First-principles data

1. beta-silicon nitride (P6_3/m, hexagonal), Pt at an interstitial site (Pt_i), neutral: DFT (r2SCAN) Pt–N interatomic distance (3 closest N neighbours) 2.38 Å, spring constant along the Pt–N axis for each of the 3 nearest N atoms 1.6 eV/Å²